DFT results

Compound & Symmetry & Functional & Volume [Å³ per atom] \\
\hline
Cu$_{9}$Mn$_{4}$Ni$_{2}$Pd & P4/mmm, no. 123 & DFT (r2SCAN) & 12.3 \\
Cu6InP3 & Pmm2 & r2SCAN+rVV10 & 15.2 \\